Calculated properties

With r2SCAN+rVV10, we obtain for MnO8Zr3 (#166) (remark: doubtful) a hole mass (harmonic mean over directions) of 0.970 m_e. With r²SCAN, we obtain for SiO2 (P1) (+2% uniaxial strain along [100], other dimensions held) a mean electron effective mass of 0.58 m_e. When SiO2 (amorphous) is measured, the electron mass is 0.5 m_e (film, tunnelling effective mass, thermally grown thin oxide, Fowler-Nordheim tunnelling).